{"formula": "Si₃C", "sg": "No. 115", "case": "neutral silicon vacancy (next to 2 C), 32-atom cell, C-rich growth conditions", "xc": "PBE", "E_form [eV]": 1.2}
{"formula": "Zn2GaAl3O8", "sg": "P1", "case": "neutral Al-on-Zn antisite (site 1 of 2), 28-atom cell, from the pure elements", "xc": "PBEsol", "E_form [eV]": -2.0}
{"formula": "HfZrGe2S2", "sg": "P4mm", "case": "neutral Zr vacancy, 24-atom cell, from the pure elements", "xc": "PET-MAD-S 1.6 (machine-learned potential)", "E_form [eV]": 3.9}
{"formula": "Ti₂Ge₂SeS", "sg": "No. 99", "case": "neutral hydrogen at an interstitial site, supercell size: 24 atoms, reference: pure elements", "xc": "PBE", "remark": "doubtful: it includes the strain energy of another functional's geometry", "E_form [eV]": 1.5}